Zr-O bond-breaking reaction in aqueous etching of Zr silicate by the F⁻ ion (cluster model ZrF$_{3}$-OSi(OH)$_{3}$), 3 additional explicit waters, etchant concentration 1 mol/L, via initial coordination of the entering group to the metal by ωB97M-V/SMD//B3LYP-D4 (remark: this method missed its lab check; rough, as its top isn't a saddle; the metal has fewer neighbors than in many solids, so may react far more easily than its film; the metal may hold too few waters; ωB97M-V's barriers on metals are below measured ones; forms with a further bridge, which can be much lower, were left out) -> Gibbs free energy barrier at 25 °C (largest rise from the reactants or any preceding minimum) 52.8 kJ mol⁻¹, log10 of the pseudo-first-order Eyring rate constant per bond in s⁻¹ at 25 °C and 1 mol/L etchant 3.5
decomposition CHNH$_{2}$* → NH$_{2}$* + CH* on CuAl(001) in its η2 phase (Al/Cu-terminated, axes b < c < a) by optB88-vdW//rev-vdW-DF2 (remark: the same calculation in rev-vdW-DF2 missed its lab check) -> activation barrier relative to the adsorbed reactant 0.93 eV
Si$_{2}$H$_{6}$* → 2 SiH$_{3}$* on O-precovered Ru(10$\bar{1}$5) (8.9 O/nm²), 1.35 nm² surface supercell by rev-vdW-DF2 (remark: this method missed its lab check on clean surfaces' barriers; the layer rearranges into a higher form than its reference, and a lower one may exist; the search may have missed a lower arrangement of the layer) -> E$_{a}$,rev (from separately adsorbed products) 3.19 eV, transition-state energy relative to the gas-phase reactant -0.65 eV
4H-silicon carbide, substitutional vanadium on the silicon site paired with substitutional scandium on the silicon site, 4H polytype, charge -1, spin 1/2, on the quasi-cubic site of Si and the quasi-cubic site of Si, about C1 symmetry, nucleus: C with 2 Si at 1.82 to 1.83 Å, 1 V at 1.88 Å and 1 Sc at 2.12 Å, 1.88 Å from the atom with the most spin by HSE06 -> ¹³C isotropic hyperfine parameter a$_{iso}$ -25.5 MHz, ¹³C anisotropic hyperfine parameter b (A∥ = a + 2b) -4.13 MHz, net spin within the atom's Voronoi cell -0.037 electrons, s-orbital spin population in the atom's PAW sphere -0.004 electrons, site-projected net spin of p character (PAW sphere) -0.031 electrons
hydroxylated (101) face of α-cristobalite (SiO$_{2}$) bearing 4.9 Q³ silanols per nm², etch step (*NH)SiF2(CH3) + HF(g) + NH3(g) → *NH2 + NH3(g) + SiF3(CH3)(g) (HF breaking the last Si-N back bond, with NH3 as the proton's relay), 1.63 nm² supercell by rev-vdW-DF2//r2SCAN+rVV10 (remark: r2SCAN+rVV10 missed its lab check on barriers; a lower path may exist; a proton is already shared or passed in the adsorbed state) -> E$_{act}$ (adsorbed reactants → TS) 0.64 eV
Mo(NH$_{2}$)(PF$_{3}$)_ads → Mo(NH$_{2}$)_ads + PF$_{3}$_ads on Mo$_{2}$N(001) (β phase, Mo/N surface termination) by rev-vdW-DF2 (remark: this method missed its lab check; further bonds break past the saddle; the top lies below the separated reactants or products) -> activation barrier relative to the adsorbed reactant 0.28 eV
H interstitial near the amorphous HfO$_{2}$/monolayer WS$_{2}$ interface, at a depth of 4.3 Å in amorphous HfO$_{2}$ from interface 1, bonded to 1 Hf + 1 O for q = +1 and to 2 Hf for q = -1 by TASK (remark: one site in one model; shallow levels aren't counted) -> stable net charge for a Fermi energy anywhere between the band edges of the WS$_{2}$ monolayer 1 e
splitting of CH$_{2}$CH* into co-products CH$_{2}$* and CH* on the (100) face of rhodium by rev-vdW-DF2 -> d$_{TS}$(C–C) of the breaking bond 1.99 Å, transition-state imaginary-mode wavenumber with immobile slab atoms, sign dropped 373 cm⁻¹, net adsorbate charge at the transition state from Bader analysis -0.34 e, ZPE difference between transition state and initial state -0.02 eV
a-Ga$_{2}$O$_{3}$, reaction Ga-O + NH3 → Ga-NH2 + H-O of one molecule with one Ga-O bond, at one 1.79 Å bond selected for low transition-state and product energies, attacked Ga coordinated by 4 O, leaving O by 2 Ga, Ga–O–Ga angle 103° by rev-vdW-DF2 on r2SCAN+rVV10 geometries (remark: barely checked against measurements; a learned potential made the glass; other bonds change too; probably about 0.2 eV too low, to judge by coupled cluster on molecules; the search is unsure in glasses with a metal; the attacked bond doesn't fully break; includes a lasting rearrangement of the glass) -> transition-state energy relative to the gas-phase molecule and pristine glass -0.14 eV
intermediate of the gas-phase ligand exchange ScCp2Cl + AlH3 → ScHCpCl + AlH2Cp, singlet spin state, old bonds retained alongside the new by ωB97X-D3(BJ) -> r_Al–C (bond formed during the reaction) 2.25 Å, Mayer bond order (MBO) of the Al–C bond created during the reaction 0.44
slab of hexagonal wurtzite Al$_{0.67}$Sc$_{0.33}$N(0001) in contact on both sides with the (0001) surface of short-circuited ruthenium electrodes, 8 cation planes thick, ordered alloy with zigzag chains of the rarer cation, hcp Ru strained to fit the film, abrupt single-domain model, with 2/3 N added for each outermost cation at its top interface, polarized away from the top interface by RPBE on r2SCAN+rVV10 geometries (remark: not checked against measurements) -> electron barrier shift ΔΦ$_{e}$ at the upper interface (nonstoichiometric minus stoichiometric) 0.89 eV
the gas-phase silylation HfF4 + Si2Cl6 → Hf(SiCl3)F3 + SiCl3F by PBE0-D3(BJ)//ωB97X-D3(BJ) (remark: not checked against measurements; an atom bridges the metal and another atom in the product) -> molar reaction enthalpy Δ$_{r}$H at T = 298 K 80.8 kJ mol⁻¹
the reaction N2H4* → NH2NH* + H* on Mo(110) precovered with 7.1 CO per nm², 1.12 nm² cell by harmonic transition-state theory on r2SCAN+rVV10//rev-vdW-DF2 (remark: the same calculation in rev-vdW-DF2 missed its lab check on clean surfaces' barriers; any barrier to entering the layer is left out) -> log10(s$_{r}$) at 300 °C, with s$_{r}$ the reactive sticking coefficient without blocking by the layer 0.0
Hf(HCl)CpNCl2 adsorbed on Hf/N-terminated HfN(100) by rev-vdW-DF2 (remark: an adsorbate's ring lies on the surface, and has nearly left its metal; some starts fell apart, so it may be short-lived) -> adsorbate net charge from Bader charge analysis -1.92 e, ΔΦ upon adsorption (1 adsorbate per 1.54 nm²) 0.43 eV, highest harmonic vibrational frequency of the adsorbate 3100 cm⁻¹
third transition state in the aqueous cleavage of the Si-O bond of Si(OSiH3)2(CH3)-OSiH3 (a cluster model of a low-k organosilicate) by HF with H3O⁺, 3 further explicit waters, etchant at 1 mol/L, its parts already together, associative path; at this point: Si-O breaks by B3LYP-D4/C-PCM -> r(Si–O_leaving) 2.209 Å, imaginary frequency (absolute value) 67 cm⁻¹
GaSb (gallium antimonide), substitutional gadolinium on the gallium site, at the chemical-potential limit giving the lowest formation energy, Δμ(Gd) = -2.83 eV, Δμ(Ga) = -0.42 eV (elemental references) by r2SCAN+rVV10 with HSE06 band edges (remark: an unsure finite-size correction; the guest's 4f shell is frozen; not checked against measurements) -> formation energy in the 0 charge state with the Fermi level at the valence band maximum 2.35 eV, formation energy in the -1 charge state with the Fermi level at the valence band maximum 3.47 eV, formation energy in the -2 charge state with the Fermi level at the valence band maximum 4.85 eV, defect formation energy at mid-gap 2.35 eV
Si$_{3}$Ge (space group P-4m2) in which C replaces 0.521% of the Si atoms (1.9×10²⁰ cm⁻³), ordered alloy, periodic array of neutral dopants, site next to 4 Si, undoped r2SCAN lattice, site symmetry -42m, no SOC by LAK on r2SCAN geometries (remark: not checked against measurements; another form is close in energy, and other methods may prefer it) -> height of the conduction valley at 0.33 of the Γ-to-Z distance above the conduction band minimum in the pristine host 0.156 eV, doping-induced change in the energy of the electron valley at 0.33 along the Γ→Z line above the conduction band edge 0.010 eV
bare Si0.5Ge0.5(100), with buckled dimers (p(2×2)), one impact of a neutral 50 eV Ar atom, incident at 30° from the normal, on a line that passes 1.60 Å from Ge 1.5 Å below the top and 0.75 Å from Ge 2.9 Å below the top, slab at 0 K, at the moment of the greatest force on the projectile by r2SCAN molecular dynamics (remark: one trajectory, not a mean) -> F$_{projectile}$ 71.7 eV/Å, distance r from the incident particle to the nearest Ge atom 1.43 Å, signed depth of the projectile from the uppermost host atom (positive downward) 1.59 Å, projectile's kinetic energy 16.55 eV
a-In–Ga–Zn–O with cation ratio In:Ga:Zn = 10:1:1, In atom (neighbours O at 2.03, 2.07, 2.14, 2.21 and 2.28 Å; nearest metal In at 3.08 Å; 2.16 Å from the defect) at an O vacancy (charge +2; the missing O was bonded to 4 In; nearest metals In at 2.1 Å, In at 2.2 Å, In at 2.5 Å, In at 2.6 Å and Zn at 3.4 Å) by LAK on r2SCAN geometries (remark: such values missed their lab check, which had only other elements; a learned potential made the glass) -> C_Q(¹¹⁵In) -321 MHz, quadrupolar asymmetry 0.67
W diffusion along the coincidence interface of Ru(0001) with Ta-terminated WC-type TaN(0001), 16:13 lattice match, 13.9° rotation, strains of 2.2% and 2.2% in TaN by PBEsol (remark: the same calculation in r2SCAN missed its lab check; an idealized interface; metastable, as the host can rebuild around the defect) -> total activation energy for diffusion along [2$\bar{1}$$\bar{1}$0] 4.47 eV, total activation energy for diffusion along [01$\bar{1}$0] 4.47 eV, minimum activation energy over directions, referenced to bulk diffusion -1.09 eV, difference between grain-boundary and bulk activation energies plus segregation energy (lowest-barrier direction) -1.22 eV
GaP (F-43m) with Cd on 3.12% of the Ga sites (7.7×10²⁰ cm⁻³), periodic array of neutral dopants, at the undoped r2SCAN lattice, no spin-orbit coupling by HSE06 on r2SCAN geometries (remark: not checked against measurements) -> Fermi level position below the VBM in a rigid-band model of the undoped host with the same number of holes 0.219 eV, density of states at E$_{F}$ with the host bands unperturbed and E$_{F}$ shifted to give the same hole concentration 5.4e+21 per eV per cm³
a-InGaZnO$_{4}$ surface at a coverage of 6.9 OH/nm², band of the Al-O stretch of OH bonded to Al and In (2 modes per cell) at the reacting site before the step O-H* + O-AlMe2* → (O)2AlMe* + CH4 (earlier: AlMe3 monomer binds at O-H and loses Me as CH4), 1.2 nm² supercell by PBEsol (remark: not checked against measurements; one small patch, and a learned potential made the glass) -> integrated IR absorption intensity per cell, polarised along the surface normal 11 km/mol
Bi at the Cu(111)/N-terminated wurtzite AlN(000$\bar{1}$) coincidence interface, one solute atom per 0.72 nm², with AlN strained -2.2% and -2.2% to fit a 13:9 surface-cell match at 13.9° rotation by RPBE (remark: the same calculation in r2SCAN missed its lab check; an idealized interface, with no sites tried inside the AlN; the cell's two interfaces act on each other across the thin layer; may depend strongly on the coverage; the fracture surfaces are metastable; the conductor would break within itself first) -> change in ideal work of separation per segregant atom, Rice-Wang thermodynamic model, segregant on the Cu fracture surface (negative if embrittling) -1.50 eV
Si$_{2}$Cl$_{6}$* on Co/Si-terminated CoSi(100) bearing 1.3 pre-adsorbed N,N′-diisopropylacetamidinate (iPr-amd) ligands per nm², 1.56 nm² cell, iPr-amd: N,N'-diisopropylacetamidinate by rev-vdW-DF2 -> adsorbate net charge from Bader charge analysis -0.80 e, work function change upon adsorption, ΔΦ 0.83 eV, highest harmonic vibrational frequency of the adsorbate 537 cm⁻¹